Computed values

| compound | symmetry | theory | bulk modulus [GPa] |
|---|---|---|---|
| Na2HgBrCl3 | Amm2 | PET-OMAD-S+D3(BJ) (machine-learned potential) | 21 |